Crystal & Space group & System & Functional & Result \\
\hline
CrB-type ScSi & Cmcm & - & DFT (r2SCAN) & logarithmic moment ω_log of the Eliashberg spectral function at the r2SCAN level 28.3 meV; r2SCAN-calculated λ × mean-squared phonon energy 242 meV² \\
MnLi2F4 & P4122 & (210) facet & r2SCAN+U & γ_surf 0.64 J/m^2 \\
Nb2SnO5F & Pmm2 & - & DFT (r2SCAN) & bulk modulus B 142 GPa \\
Mn4GaAl5 & C2/m & - & DFT (r2SCAN) & bulk modulus B 92 GPa \\